DFT results

Calculations on Cs2LiLuCl6 (Fm-3m) with r2SCAN yield a heat of formation of -2.44 eV per atom.
With r2SCAN, we obtain for AgAl31O48 (R3) a heat of formation of -3.18 eV per atom.